MgCuInTe₃ (space group Cm, monoclinic) was studied in r²SCAN, where its calculated band gap Eg equals 0.82 eV.

Z phase (NbCrN) (uniaxial strain ε = -1% along [001]) was studied in PBEsol, where its calculated band gap Eg equals 0.00 eV.

Ga₃AlP₂As₂ (space group Fmm2, orthorhombic) was studied in r²SCANh, where its calculated band gap Eg equals 2.05 eV.

β-bismuth tetratitanate (uniaxial strain ε = +1% along [010]) was studied in HSE12, where its calculated band gap Eg equals 3.99 eV. Measurements on unstrained Bi2Ti4O11 (monoclinic, C2/c) find an optical gap of 3.24 eV (powder, UV-Vis diffuse reflectance).

Ta6CSb (space group R-3) was studied in HSE06, where its calculated band gap Eg equals 0.00 eV.

LiYAuAl (space group F4̄3m, cubic) was studied in LDA, where its calculated band gap Eg equals 0.39 eV.

Na₂LaBiS₄ (space group P2/m, monoclinic) (uniaxial strain ε = +1% along [100]) was studied in DD-r²SCANH, where its calculated band gap Eg equals 3.04 eV.

Within HSE06, Al₅N₂P₂Sb (space group R3m, rhombohedral) (+2.25% strain along [112̄0], no Poisson relaxation) is found to have a calculated band gap Eg of 0.00 eV.

Within r²SCAN, BeCuAgSnTe4 (space group I-4) is found to have a calculated band gap Eg of 0.22 eV.

Within r²SCAN, Li₂BaSiS₄ (space group I4̄2m, tetragonal) is found to have a calculated band gap Eg of 3.12 eV.

Within N12, CaCuZn2Sn (space group Fmm2) (remark: doubtful: it relaxed to a cell whose proportions differ from the given one's by over 8%) is found to have a calculated band gap Eg of 0.00 eV.

ZrSe2I2 (space group C2/m) was studied in HSE06+D3, where its calculated band gap Eg equals 2.01 eV.

Within PBEsol, La₂Ag₂SiAl (space group P3m1, trigonal) is found to have a calculated band gap Eg of 0.00 eV.

Within PBEsol+DMFT, Nb₂Al (space group Fmmm, orthorhombic) is found to have a calculated band gap Eg of 0.00 eV. In the lab, Nb2Al (P42/mnm) shows a band gap of 0 eV (a metal, no gap).

Mg2HgO3 (space group Cmcm) was studied in AM05, where its calculated band gap Eg equals 0.00 eV.

Within PBEsol+DMFT, VRu₂ (space group Immm, orthorhombic) is found to have a calculated band gap Eg of 0.00 eV.

Within TASK, In₂SSe₂ (space group Imm2, orthorhombic) is found to have a calculated band gap Eg of 1.98 eV.

K2SrI4 (space group C2/m) was studied in HSE06, where its calculated band gap Eg equals 4.68 eV.

MgCdZn₃S₅ (space group R3m, rhombohedral) was studied in r²SCANh, where its calculated band gap Eg equals 2.91 eV.

Within PBEsol, WPt₅ (space group P6̄2m, hexagonal) (uniaxial strain ε = +1% along [11̄00]) is found to have a calculated band gap Eg of 0.00 eV.

ZnSiPSb (space group Cc) (+0.75% biaxial strain in the (001) plane) was studied in HISS+SOC, where its calculated band gap Eg equals 1.55 eV.

Within PBEsol, ordered In₀.₆₂₅Al₀.₃₇₅P (space group Cm, monoclinic) is found to have a calculated band gap Eg of 1.31 eV.

ordered Ge₀.₇₅Si₀.₂₅ (space group Pmma, orthorhombic) ((010)-plane biaxial strain: -3%) was studied in r²SCAN0 (remark: doubtful), where its calculated band gap Eg equals 1.26 eV.

MnAu₄ (space group I4/m, tetragonal) was studied in PBEsol+DMFT, where its calculated band gap Eg equals 0.00 eV.